Calculated properties

According to HSE06 (partly with r2SCAN force constants) + T-matrix and Boltzmann transport, Ir on Ge's site in zinc-blende GeSi in F-43m (ordered model, neutral, 1 unpaired electron, 1e20 defects/cm³) (remark: the same calculation in r2SCAN missed its lab check; leaves out scattering by the defect's spin or reorientation; from a small supercell, whose images affect the defect strongly; the real, disordered material conducts heat much less well) has a reduction in lattice thermal conductivity at 300 K of 78 % and an increase in inverse thermal conductivity at 300 K of 27 m K/kW.

At the PBEsol (partly with r2SCAN force constants) + T-matrix and Boltzmann transport level, the point defect C(N) in beta-Si3N4 (N(2c, C₃ axis) site, charge +1, C displaced off the lattice site, without free-carrier scattering, 1e20 cm⁻³ defects, averaged over directions) (remark: the same calculation in r2SCAN missed its lab check on dopants that give free carriers; the defect's scattering is probably a little low; this method makes the pure crystal's conductivity far too high; a defect's relative effect may be much too large) shows a reduction in lattice thermal conductivity at 300 K of 31 %.

According to PBEsol (partly with r2SCAN force constants) + T-matrix and Boltzmann transport, the point defect Mg(i) in zinc-blende InAs in F-43m (+2 charge state, 1 × 10²⁰ defects per cm³, excluding phonon scattering by free carriers) (remark: the same calculation in r2SCAN missed its lab check on dopants that give free carriers; the defect's scattering is probably a little low; the host's gap nearly or wholly closes in this functional) has a reduction in lattice thermal conductivity at 300 K of 30 % and an increase in inverse thermal conductivity at 300 K of 21 m K/kW.

At the r2SCAN + T-matrix and Boltzmann transport level, the point defect B(i) in rhombohedral GaInZnO4 in R3m (modeled as ordered, 1 x 10^20 defects per cm^3 of charge +3, ignoring phonon scattering by free carriers, mean over all directions) (remark: this method missed its lab check on dopants that give free carriers; the defect's scattering is probably a little low; the real, disordered material conducts heat much less well; probably a little high, from the phonon mesh) shows a reduction in lattice thermal conductivity at 300 K of 40 % and an increase in inverse thermal conductivity at 300 K of 28 m K/kW.

According to r2SCAN + T-matrix and Boltzmann transport, the point defect Te(Si) in diamond cubic Si (uncharged defects, concentration 1×10^20 cm^-3) (remark: this method missed its lab check; rough, as its electronic state depends on the k-points; sensitive to a small gap between the defect's levels) has a reduction in lattice thermal conductivity at 300 K of 65 % and an increase in inverse thermal conductivity at 300 K of 12 m K/kW.

According to PBEsol (partly with r2SCAN force constants) + T-matrix and Boltzmann transport, the point defect Zn(i) in c-BN (uncharged defects, concentration 1×10^20 cm^-3) (remark: the same calculation in r2SCAN missed its lab check; from a small supercell, whose images affect the defect strongly) has a reduction in lattice thermal conductivity at 300 K of 75 % and an increase in inverse thermal conductivity at 300 K of 3.4 m K/kW.

According to r2SCAN + T-matrix and Boltzmann transport, the point defect Mn(Sn) in rutile SnO2 in P4_2/mnm (charge state 0, 3 unpaired spins, defect concentration 1e20 cm⁻³, isotropic average) (remark: this method missed its lab check; leaves out scattering by the defect's spin or reorientation) has a reduction in lattice thermal conductivity at 300 K of 13 % and an increase in inverse thermal conductivity at 300 K of 3.3 m K/kW.

At the r2SCAN + T-matrix and Boltzmann transport level, I on Ge's site in diamond-cubic Ge in Fd-3m (charge +1, no free-carrier scattering, 1e20 defects/cm³) (remark: this method missed its lab check on dopants that give free carriers; rough, as its electronic state depends on the k-points; sensitive to a small gap between the defect's levels) shows a reduction in lattice thermal conductivity at 300 K of 56 % and an increase in inverse thermal conductivity at 300 K of 21 m K/kW.